DFT results

compound  system  theory  remark  lower bound on the wavenumber of the unstable (imaginary) mode at the TS [cm⁻¹]
Ge(100)-(2×1), with one F on each dimer atom  etch step Br2(g) → Br (on a further Ge and a further Ge) + Br (on the site's own Ge), with the surface's Ge-Ge parted, and Ge-F formed (the first reaction of Br2 near the Ge-Ge back bond of (*Ge)2GeF2; once the site has reacted with 1 F2), 1.28 nm² cell  r²SCAN+rVV10  so low a frequency is only rough  89
Si(100)-(2×1):H with one H per dimer atom  etch step (*Si)2(*SiH)SiF + HF(g) + H2O(g) → (*Si)(*SiH)SiF2 + *SiH + H2O(g) (HF breaking the Si-Si back bond, with H2O as the proton's relay; doped with P; P in place of a subsurface Si, two bonds from the site), in-plane cell area of 1.18 nm²  r²SCAN+rVV10  -  685